{"formula": "surface step Co(NO)(ads) → Co(ads) + NO(ads) on CoSi₂(111) with Si termination", "xc": "harmonic transition-state theory on r2SCAN+rVV10//rev-vdW-DF2", "remark": "the same calculation in rev-vdW-DF2 missed its lab check on barriers; an earlier saddle may be higher", "log10 of the forward rate constant in s⁻¹ (200 °C)": -2.1, "log10 of the forward rate constant in s⁻¹ (300 °C)": 0.4, "log10 of the forward rate constant in s⁻¹ (400 °C)": 2.1, "log10 of the backward rate constant in s⁻¹ (300 °C, per site at unit coverages)": 9.0}
{"formula": "Al₃N₄Y", "sg": "Cm", "case": "substitutional arsenic impurity at the nitrogen site (As(N)), ordered-alloy cell, site 2a, Al coordination number 4, mean interatomic distance to these Al atoms 2.02 Å", "xc": "r2SCAN with HSE06 band edges", "remark": "a lower state may be missing; a charge may not be stable; the host's gap may be too narrow", "transition level above valence band (+2/+1) [eV]": 0.79, "transition level below conduction band (+2/+1) [eV]": 2.92, "transition level above valence band (+1/0) [eV]": 0.93, "transition level below conduction band (+1/0) [eV]": 2.78}
{"formula": "CH₃C(CH₃)O/W(110) adsorption system", "xc": "detailed balance with unit sticking on rev-vdW-DF2", "remark": "this method missed its lab check on binding energies", "log10 of the desorption rate constant in s⁻¹ (200 °C)": -2.2, "log10 of the desorption rate constant in s⁻¹ (300 °C)": 1.3, "log10 of the desorption rate constant in s⁻¹ (400 °C)": 3.8}
{"formula": "Cu₂O(100) with 5.6 bridging OH/nm² (model of native copper oxide)", "case": "reaction Mo(MeCp)(CO)2(NO) → Mo(CO)2(NO)* + MeCp* (Mo(MeCp)(CO)2(NO) = dicarbonyl(methylcyclopentadienyl)(nitrosyl)molybdenum), 10 Pa gas pressure, 1.43 nm² cell", "xc": "transition-state theory on optB88-vdW//r2SCAN+rVV10", "remark": "r2SCAN+rVV10 missed its lab check on sticking probabilities; the product can fall back, so it assumes a further step that takes 1 s; with estimated vibrations", "log10 of the net rate per site in s⁻¹, ignoring competing reactions (150 °C)": -22.2, "log10 of the net rate per site in s⁻¹, ignoring competing reactions (250 °C)": -20.8, "log10 of the net rate per site in s⁻¹, ignoring competing reactions (350 °C)": -19.8, "log10 of the net rate per site in s⁻¹, ignoring competing reactions (450 °C)": -19.1}
{"formula": "half-monolayer (2×1) phase of O in triply coordinated sites on Mo(110)", "case": "Cl atom (bonded to Ta; Cl-Ta 2.30 Å) of intact adsorbed TaCl5, adsorbed at an areal density of 0.89/nm²", "xc": "r2SCAN+rVV10", "remark": "at best metastable, as a reacted form is lower", "height above the adsorbate-free surface's top heavy atom [Å]": 4.0}
{"formula": "gas-phase dissociative ionization e⁻ + SbH2(iPr) → SbH(iPr)⁺ (rearranged) + H + 2 e⁻", "xc": "B2GP-PLYP-D3(BJ)//ωB97X-D3(BJ)", "remark": "not checked against measurements", "thermochemical threshold energy at 0 K [eV]": 10.31}
{"formula": "InGaZnO₄ quenched into the amorphous state at 3 K ps⁻¹", "case": "In atom (bonded to 5 O; 3.98 Å from the defect) at an O vacancy holding one H (charge -1; as H on metal; the missing O was bonded to 1 Ga and 2 Zn; nearest metals Ga at 1.8 Å, Zn at 2.0 Å, Zn at 2.7 Å, Ga at 3.0 Å and Ga at 3.3 Å)", "xc": "LAK on r2SCAN geometries", "remark": "such values missed their lab check, which had only other elements; a learned potential made the glass; metals trap two of the electrons, and in HSE06 such forms are almost never as stable as charge +1; includes a lasting rearrangement of the glass", "quadrupole coupling C_Q of ¹¹⁵In [MHz]": 91}
{"formula": "reactant complex of the gas-phase oxidative addition MoCp(CO)(NO) + CH3CH2I → Mo(C2H5)CpI(CO)(NO)", "case": "spin-zero state", "xc": "r2SCAN-D4//ωB97X-D3(BJ) (ωB97X-V for some structures)", "remark": "not checked against measurements", "enthalpy at 298 K relative to the separated reactants [kJ/mol]": -125.8}
{"formula": "gaseous GaMeBr2", "case": "name: dibromo(methyl)gallium", "xc": "r2SCAN-D4//ωB97X-D3(BJ)", "remark": "this method's mean absolute error is over its lab check's limit", "vertical ionization energy [eV]": 9.98}
{"formula": "a-SiO₂ with OH coverage of 4.1 nm⁻²", "case": "C atom (in C8H20HfN2; bonded to 3 H and C; one of 4 alike) of the adsorbed product of the step O-H* + O-Hf(NEt2)3* → (O)2Hf(NEt2)2* + HNEt2 (earlier: Hf(NEt2)4 binds at O-H and loses NEt2 as HNEt2), adsorbed at an areal density of 0.69/nm²", "xc": "r2SCAN+rVV10", "remark": "one small patch, and a learned potential made the glass; the surface is metastable, as it has a lower form; the product may have lower forms", "bond length C-H [Å]": 1.09, "bond length C-C [Å]": 1.52, "height above the adsorbate-free surface's top heavy atom [Å]": -0.6}
{"formula": "Ru(0001) slab with an ordered (2×2) overlayer of O adatoms in threefold hcp positions (¼ monolayer)", "case": "surface Ru atom (bonded to H and 9 Ru, and to Si of the adsorbate; 1.2 Å below the adsorbate-free surface's top heavy atom) beside reacted SiH3(NMe2) (split into C2H7NSi (on Ru) and 2 × H (on Ru)), adsorbed at an areal density of 0.99/nm²", "xc": "PBEsol ΔSCF on r2SCAN+rVV10 geometries", "remark": "its lab check passed, but had no case like this; other products may be lower", "core-level Ru 3d5/2 binding energy (from the Fermi level, calibrated to one measured line) [eV]": 279.70, "core-level Ru 3d5/2 binding-energy shift (relative to the substrate's own line) [eV]": -0.30}
{"formula": "Al₂Ti", "sg": "Cmmm", "case": "r2SCAN cell and atomic positions, with b > c > a", "xc": "DFT (r2SCAN)", "product ρλ of resistivity and mean free path (constant mean free path, along a) [×10⁻¹⁶ Ω m²]": 14.6, "product ρλ of resistivity and mean free path (constant mean free path, along b) [×10⁻¹⁶ Ω m²]": 19.7, "product ρλ of resistivity and mean free path (constant mean free path, along c) [×10⁻¹⁶ Ω m²]": 24.6, "product ρλ of resistivity and mean free path (constant mean free path, from the conductivity's mean over directions) [×10⁻¹⁶ Ω m²]": 18.8}
{"formula": "atomic H adsorbed on Ir(111) precovered with 6.8 I per nm²", "case": "1.03 nm² cell", "xc": "optB88-vdW//rev-vdW-DF2", "remark": "the same calculation in rev-vdW-DF2 missed its lab check on clean surfaces", "formation energy (against H2(g)) [eV]": 0.04, "change in adsorption energy from the clean surface (positive if weaker) [eV]": 0.51}
{"formula": "beta-N₄Si₃", "sg": "P6₃/m", "case": "boron–silicon complex (B(Si)–Si(N)), charge +1, C1 symmetry, atom: the defect's B, with 3 N and 1 Si as neighbours", "xc": "RPBE at r2SCAN's lattice", "single-atom (Einstein) wavenumber (stiffest axis, with all other atoms held) [cm-1]": 877}
{"formula": "gaseous W(iPr)F4", "case": "name: tetrafluoro(isopropyl)tungsten", "xc": "ωB97M-V//ωB97X-D3(BJ)", "remark": "not checked against measurements", "adiabatic electron affinity [eV]": 1.96}
{"formula": "Si₀.₇₅Ge₀.₂₅(001)/SiO₂ heterostructure with the Si₀.₇₅Ge₀.₂₅ epitaxially strained to Si", "case": "Si atom (bonded to 3 O at 1.63 to 1.65 Å and 1 Si at 2.41 Å; 1.5 Å from the defect's centre; 1.3 Å into the amorphous SiO2 from the interface) at an O vacancy (charge 0; 2.7 Å into the amorphous SiO2 from the interface) in a stack", "xc": "HSE06 ΔSCF", "remark": "atoms' shifts narrowly missed their lab check; one small model of the interface; the alloy is an ordered stand-in; the frozen core made Si's shifts 12% too large in test molecules", "core-level Si 2p binding-energy shift (relative to the same atom without the defect) [eV]": -0.63}
{"formula": "SiO2 on the polar faces of 4H-SiC (model 3)", "case": "added F atom (bonded to 1 C at 1.43 Å; 0.7 Å into the amorphous SiO2 from the interface at the C face (000-1) of 4H-SiC) at a C dangling bond (backed by three Si) with added F (charge 0; at the interface at the C face (000-1) of 4H-SiC) in a stack", "xc": "hybrid DFT (HSE06)", "remark": "one small model of the interface", "intrinsic-atomic-orbital (IAO) charge of F (ground state) [e]": -0.33}
{"formula": "cassiterite (O₂Sn)", "case": "fluorine–indium complex (F(O)–In(Sn)), charge 0, atom: F with 2 Sn at 2.15 to 2.16 Å, 1 In at 2.29 Å and 1 O at 2.67 Å, part of the defect", "xc": "HSE06 ΔSCF on r2SCAN geometries", "remark": "such values missed their lab check, which had only other elements", "core-level F 1s binding-energy shift (relative to F on O's site at charge +1) [eV]": -0.57}
{"formula": "isolated system of one neutral manganese atom and one neutral iridium atom", "case": "lowest state found, E(AB) − E(A) − E(B)", "xc": "scalar-relativistic r2SCAN", "remark": "not checked against measurements", "interaction energy (0.7 Å apart) [eV]": 710.4, "interaction energy (0.8 Å apart) [eV]": 399.1, "interaction energy (0.9 Å apart) [eV]": 231.2}
{"formula": "isolated system of one neutral phosphorus atom and one neutral barium atom", "case": "lowest state found, E(AB) − E(A) − E(B)", "xc": "scalar-relativistic PBE0", "remark": "not checked against measurements", "interaction energy (1.2 Å apart) [eV]": 75.88, "interaction energy (1.3 Å apart) [eV]": 51.10, "interaction energy (1.4 Å apart) [eV]": 33.63, "interaction energy (1.5 Å apart) [eV]": 21.83, "interaction energy (1.6 Å apart) [eV]": 13.93, "interaction energy (1.8 Å apart) [eV]": 4.922}
{"formula": "a free-standing (100) film of 6 cation layers cut from polar orthorhombic (Pca21) HfO2", "case": "polar axis c, with 2 HCl taken up on each face per 25 Å² cell", "xc": "r2SCAN+rVV10", "remark": "not checked against measurements", "surface stress along the cell's 5.01 Å edge (positive if tensile) [N/m]": -4.79, "surface stress perpendicular to the cell's 5.01 Å edge (positive if tensile) [N/m]": -5.11, "magnitude of the shear surface stress along the cell's 5.01 Å edge [N/m]": 1.43}
{"formula": "single Hf adatom on a free-standing h-BN monolayer containing a divacancy", "case": "in its adsorbed configuration", "xc": "r2SCAN+rVV10", "Bader charge of Hf [e]": 1.61, "Hirshfeld moment of Hf [μB]": 1.18, "net spin moment [μB]": 2, "shortest Hf-N distance [Å]": 2.01, "shortest Hf-B distance [Å]": 2.42}
{"formula": "bulk solid phase of LaF₃", "sg": "P-3c1", "case": "etch reaction LaF3(s) + H(Me2amd)(g) → LaF2(Me2amd)(g) + HF(g) (Me2amd = N,N'-dimethylacetamidinate)", "xc": "r2SCAN+rVV10", "overall reaction energy per atom removed [eV]": 4.97}
{"formula": "clean In₀.₅Ga₀.₅P(110) surface", "case": "reaction PH3(g) → PH2* + H* (dissociative adsorption; PH2 goes to the Ga atom and H to the P atom) at two bonded surface atoms (bare Ga and bare P), cell cross-section 1.36 nm² parallel to the surface", "xc": "r2SCAN+rVV10", "remark": "one random arrangement of the alloy", "P-Ga distance at the transition state (a bond that the reaction forms) [Å]": 2.38, "H-P distance at the transition state (a bond that the reaction forms) [Å]": 1.68, "P-H distance at the transition state (a bond that the reaction breaks) [Å]": 1.78, "lower bound on the transition state's imaginary frequency [cm-1]": 922}